hexagonal Fe₃As (space group #194), (101̄0) face, film 4.3 angstroms in thickness
functional: hybrid DFT (HSE06)
magnetic moment per atom: 2.10 μ_B/atom

tetragonal FeRuLaSi₂ (space group #119), (100) face, film 4.1 angstroms in thickness
functional: PBEsol+SOC
magnetic moment per atom: 0.27 μ_B/atom

orthorhombic GdSeO₃Cl (space group #62), (010) face, film 3.5 angstroms in thickness
functional: hybrid DFT (HSE06)
magnetic moment per atom: 1.17 μ_B/atom

Cr₂TeO₆, thin (001)-oriented layer, ≈9-Å-thick layer
functional: DFT (LDA)
magnetic moment per atom: 0.44 μ_B/atom

rhombohedral ReSc₆O₁₂ (space group #148)
functional: vdW-DF-cx
magnetic moment per atom: 0.05 μ_B/atom

UIrSi3 (space group I4mm), (100) surface, 4.1 Å film
functional: PBEsol+SOC
magnetic moment per atom: 0.31 μ_B/atom

trigonal Co₆U₃ScGe₂ (space group #156)
functional: PBEsol+SOC
magnetic moment per atom: 0.10 μ_B/atom

tetragonal Ni₅Rh₂Ir (space group #139)
functional: DFT (r2SCAN)
magnetic moment per atom: 0.78 μ_B/atom

hexagonal Co (cobalt) (space group #191), (0001) face, film 4.0 angstroms in thickness
functional: optPBE-vdW
magnetic moment per atom: 1.76 μ_B/atom

monoclinic TiScLa₂O₆ (space group #14)
functional: r2SCAN+D3(BJ)-ATM
magnetic moment per atom: 0.10 μ_B/atom

rhombohedral GaNiO₃ (space group #148), (100) face, film 8.2 angstroms in thickness
functional: DFT-PBEsol
magnetic moment per atom: 0.20 μ_B/atom

trigonal CrRbSe₂ (space group #164), (112̄0) face, film 7.6 angstroms in thickness
functional: hybrid DFT (HSE06)
magnetic moment per atom: 0.75 μ_B/atom

tetragonal Ni₃Rh₄Ge (space group #139), (100) face, film 5.7 angstroms in thickness
functional: DFT-PBEsol
magnetic moment per atom: 0.26 μ_B/atom

monoclinic Ni₂Pt₅Co₂Fe (space group #10), (110) face, film 6.9 angstroms in thickness
functional: DFT (r2SCAN)
magnetic moment per atom: 1.16 μ_B/atom

tetragonal CoIr₃ (space group #139), (100) face, film 3.7 angstroms in thickness
functional: DFT (r2SCAN)
magnetic moment per atom: 0.87 μ_B/atom

hexagonal CoRuTa (space group #194), (101̄0) face, film 10.9 angstroms in thickness
functional: DFT (r2SCAN)
magnetic moment per atom: 0.09 μ_B/atom